- hexagonal CaAg₃Zn₂ [No. 191]: PET-OMat-S (machine-learned potential) elastic stiffness c44 24.97 GPa, Poisson's ratio (Voigt–Reuss–Hill average) 0.319, longitudinal acoustic velocity (polycrystalline average) 3.806 km s⁻¹, transverse elastic wave velocity in the polycrystal 1.962 km s⁻¹, Debye temperature derived from elastic moduli 240.2 K
- trigonal Sn₂SiS₂Se₄ [No. 156]: PET-OMAD-S+D3(BJ) (machine-learned potential) elastic stiffness c44 15.78 GPa, Poisson's ratio (Voigt–Reuss–Hill average) 0.276
- rhombohedral Ca₂OS [No. 166]: MACE-MPA-0 (machine-learned potential) elastic stiffness c44 54.76 GPa, Poisson's ratio (Voigt–Reuss–Hill average) 0.255, longitudinal acoustic velocity (polycrystalline average) 6.949 km s⁻¹, transverse elastic wave velocity in the polycrystal 3.987 km s⁻¹, Debye temperature derived from elastic moduli 500.4 K
- tetragonal La₂Ir₂GeSi [No. 99]: PET-MAD-S 1.6 (machine-learned potential) elastic stiffness c44 36.26 GPa, Poisson's ratio (Voigt–Reuss–Hill average) 0.187, longitudinal acoustic velocity (polycrystalline average) 3.431 km s⁻¹, transverse elastic wave velocity in the polycrystal 2.129 km s⁻¹, Debye temperature derived from elastic moduli 249.0 K
- cubic TaNi₂In [No. 225]: HSE06 elastic stiffness c44 104.3 GPa, Poisson's ratio (Voigt–Reuss–Hill average) 0.335, longitudinal acoustic velocity (polycrystalline average) 4.902 km s⁻¹, transverse elastic wave velocity in the polycrystal 2.444 km s⁻¹, Debye temperature derived from elastic moduli 336.1 K
- HfPdAgGa [F-43m]: HSE06 elastic stiffness c44 58.16 GPa, Poisson's ratio (Voigt–Reuss–Hill average) 0.439
- hexagonal KBC [No. 194]: PET-MAD-S 1.6 (machine-learned potential) elastic stiffness c44 55.29 GPa, Poisson's ratio (Voigt–Reuss–Hill average) 0.152, longitudinal acoustic velocity (polycrystalline average) 9.537 km s⁻¹, transverse elastic wave velocity in the polycrystal 6.109 km s⁻¹, Debye temperature derived from elastic moduli 887.7 K
- trigonal La₃Te₂S [No. 164]: PET-OMat-S (machine-learned potential) elastic stiffness c44 48.89 GPa, Poisson's ratio (Voigt–Reuss–Hill average) 0.305, longitudinal acoustic velocity (polycrystalline average) 3.879 km s⁻¹, transverse elastic wave velocity in the polycrystal 2.055 km s⁻¹, Debye temperature derived from elastic moduli 217.7 K
- tetragonal HfZrMo₂Si₂ [No. 107]: PET-MAD-S 1.6 (machine-learned potential) elastic stiffness c44 92.22 GPa, Poisson's ratio (Voigt–Reuss–Hill average) 0.328
- NbTiMn4 [F-43m]: r2SCAN (remark: doubtful) elastic stiffness c44 95.76 GPa, maximum local spin moment 1.953 Bohr magnetons, Poisson's ratio (Voigt–Reuss–Hill average) 0.268, longitudinal acoustic velocity (polycrystalline average) 6.326 km s⁻¹, transverse elastic wave velocity in the polycrystal 3.561 km s⁻¹, Debye temperature derived from elastic moduli 496.3 K
- cubic Mo₂WAl [No. 225]: HSE06 elastic stiffness c44 136.2 GPa, Poisson's ratio (Voigt–Reuss–Hill average) 0.359, longitudinal acoustic velocity (polycrystalline average) 5.652 km s⁻¹, transverse elastic wave velocity in the polycrystal 2.650 km s⁻¹, Debye temperature derived from elastic moduli 358.3 K
- tetragonal LaMo₂Si₂C [No. 123]: PET-OMAD-S (machine-learned potential) elastic stiffness c44 80.07 GPa, Poisson's ratio (Voigt–Reuss–Hill average) 0.262, longitudinal acoustic velocity (polycrystalline average) 6.364 km s⁻¹, transverse elastic wave velocity in the polycrystal 3.614 km s⁻¹, Debye temperature derived from elastic moduli 474.7 K
- trigonal InAl₅N₆ [No. 157]: PET-OMAD-S (machine-learned potential) elastic stiffness c44 93.08 GPa, Poisson's ratio (Voigt–Reuss–Hill average) 0.265, empirical-model Hv 15.63 GPa, longitudinal acoustic velocity (polycrystalline average) 8.858 km s⁻¹, transverse elastic wave velocity in the polycrystal 5.008 km s⁻¹, Debye temperature derived from elastic moduli 741.4 K
- MgScIrRh [F-43m]: HSE06 elastic stiffness c44 82.45 GPa, Poisson's ratio (Voigt–Reuss–Hill average) 0.284, longitudinal acoustic velocity (polycrystalline average) 5.172 km s⁻¹, transverse elastic wave velocity in the polycrystal 2.842 km s⁻¹, Debye temperature derived from elastic moduli 377.7 K
- tetragonal CsK₄CuO₂S [No. 123]: MACE-MPA-0 (machine-learned potential) elastic stiffness c44 2.27 GPa, Poisson's ratio (Voigt–Reuss–Hill average) 0.343, longitudinal acoustic velocity (polycrystalline average) 3.390 km s⁻¹, transverse elastic wave velocity in the polycrystal 1.657 km s⁻¹, Debye temperature derived from elastic moduli 180.4 K
- tetragonal SrPbSe₂ [No. 123]: PET-OMat-S (machine-learned potential) elastic stiffness c44 16.30 GPa, Poisson's ratio (Voigt–Reuss–Hill average) 0.251, longitudinal acoustic velocity (polycrystalline average) 3.509 km s⁻¹, transverse elastic wave velocity in the polycrystal 2.023 km s⁻¹, Debye temperature derived from elastic moduli 213.7 K
- GaAl3AsSb3 [R3m]: PET-OMat-S+D3(BJ) (machine-learned potential) elastic stiffness c44 26.61 GPa, Poisson's ratio (Voigt–Reuss–Hill average) 0.274, empirical-model Hv 4.544 GPa, longitudinal acoustic velocity (polycrystalline average) 4.648 km s⁻¹, transverse elastic wave velocity in the polycrystal 2.593 km s⁻¹, Debye temperature derived from elastic moduli 285.1 K
- RbZnP [P-6m2]: PET-OMat-S (machine-learned potential) elastic stiffness c44 11.39 GPa, Poisson's ratio (Voigt–Reuss–Hill average) 0.239, longitudinal acoustic velocity (polycrystalline average) 4.140 km s⁻¹, transverse elastic wave velocity in the polycrystal 2.424 km s⁻¹, Debye temperature derived from elastic moduli 266.7 K
- tetragonal Fe₂Co₃Pt [No. 99]: SevenNet-0 (machine-learned potential) (remark: doubtful: it relaxed to a cell whose proportions differ from the given one's by over 8%) elastic stiffness c44 104.7 GPa, Poisson's ratio (Voigt–Reuss–Hill average) 0.235, longitudinal acoustic velocity (polycrystalline average) 4.452 km s⁻¹, transverse elastic wave velocity in the polycrystal 2.620 km s⁻¹, Debye temperature derived from elastic moduli 381.3 K
- tetragonal LaY₃Fe₄C₄ [No. 107]: MACE-MPA-0 (machine-learned potential) elastic stiffness c44 37.77 GPa, Poisson's ratio (Voigt–Reuss–Hill average) 0.274, longitudinal acoustic velocity (polycrystalline average) 4.947 km s⁻¹, transverse elastic wave velocity in the polycrystal 2.759 km s⁻¹, Debye temperature derived from elastic moduli 373.0 K
- tetragonal RhCo₂Sn [No. 123]: HSE06 elastic stiffness c44 79.84 GPa, maximum local spin moment 1.925 Bohr magnetons
- Nb4ZnGaC2 [P-6m2]: SevenNet-0 (machine-learned potential) elastic stiffness c44 58.15 GPa, Poisson's ratio (Voigt–Reuss–Hill average) 0.347, longitudinal acoustic velocity (polycrystalline average) 5.346 km s⁻¹, transverse elastic wave velocity in the polycrystal 2.585 km s⁻¹, Debye temperature derived from elastic moduli 352.2 K
- tetragonal Mg₄PtCu [No. 97]: PET-OMat-S (machine-learned potential) elastic stiffness c44 31.91 GPa, Poisson's ratio (Voigt–Reuss–Hill average) 0.317
- tetragonal Li₃NbO₄ [No. 121]: PET-OMat-S (machine-learned potential) elastic stiffness c44 45.34 GPa, Poisson's ratio (Voigt–Reuss–Hill average) 0.261, longitudinal acoustic velocity (polycrystalline average) 5.782 km s⁻¹, transverse elastic wave velocity in the polycrystal 3.289 km s⁻¹, Debye temperature derived from elastic moduli 477.7 K